First-principles data

Calculations on the (120) surface of Li4Mn3Fe3Nb2O16 [P1] with r2SCAN (remark: on the MnFeO3 side of (120), C next to Fe, H to Fe and O) yield an Ea(CH₄* dissociation, r2SCAN) of 0.91 eV, a dissociative adsorption barrier of gas-phase CH₄ (r2SCAN) of 0.761 eV and a DFT-r2SCAN transition-state energy for bond cleavage in CH₄ of 0.76 eV. With r2SCAN, we obtain for the (001) surface of Sm2CoGa8 [P4/mmm] (remark: on the SmGa side of (001), C next to Sm, H to Ga and Sm) an Ea(CH₄* dissociation, r2SCAN) of 1.72 eV, a dissociative adsorption barrier of gas-phase CH₄ (r2SCAN) of 1.572 eV, a dissociative chemisorption energy of CH₄ with fragments on neighbouring sites at the r²SCAN level of 0.79 eV and a DFT-r2SCAN transition-state energy for bond cleavage in CH₄ of 1.57 eV. Calculations on the (01-15) surface of Sm2Ga2Se [R-3m] with r2SCAN (remark: on (01−15), C next to Sm, H to Ga and Sm) yield an Ea(CH₄* dissociation, r2SCAN) of 1.40 eV, a dissociative adsorption barrier of gas-phase CH₄ (r2SCAN) of 1.213 eV, a dissociative chemisorption energy of CH₄ with fragments on neighbouring sites at the r²SCAN level of 0.68 eV and a DFT-r2SCAN transition-state energy for bond cleavage in CH₄ of 1.21 eV. With r2SCAN, we obtain for the (20-3) surface plane of GaLa₃Ni [C2/m] (remark: on (20−3), C next to La, H to La and Ni) an Ea(CH₄* dissociation, r2SCAN) of 0.82 eV, a dissociative adsorption barrier of gas-phase CH₄ (r2SCAN) of 0.658 eV, a dissociative chemisorption energy of CH₄ with fragments on neighbouring sites at the r²SCAN level of -0.42 eV and a DFT-r2SCAN transition-state energy for bond cleavage in CH₄ of 0.66 eV. Calculations on the (0001) surface plane of Si₃Y₅ [P6₃/mcm] with r2SCAN (remark: on (0001), C next to Y, H to Si and Y) yield an Ea(CH₄* dissociation, r2SCAN) of 0.91 eV, a dissociative adsorption barrier of gas-phase CH₄ (r2SCAN) of 0.621 eV and a DFT-r2SCAN transition-state energy for bond cleavage in CH₄ of 0.62 eV.